LuAuAg [No. 107] / TM / heat of formation: -0.54 eV per atom